Calculated properties

[HSE06 on r2SCAN geometries] amorphous InGaZnO4, O atom (bonded to 1 In, 1 Ga and 1 Zn; 2.95 Å from the defect) at an O vacancy holding one H (charge +1; as H on metal; the missing O was bonded to 1 In, 1 Ga and 2 Zn; nearest metals Ga at 1.9 Å, Zn at 2.3 Å, Zn at 2.4 Å, In at 2.5 Å and Zn at 3.2 Å) (remark: such values missed their lab check; a learned potential made the glass): ¹⁷O QCC (C_Q) = 5.63 MHz